Simulation summary

HSE06+D3(BJ) run on C9H5N in No. 2, at 1 GPa finished: theoretical smallest direct gap = 3.808 eV
r²SCAN+D3(BJ) run on C4H8N2O4 in No. 12, +3.6% shear strain between [100] and [010] finished: theoretical smallest direct gap = 3.305 eV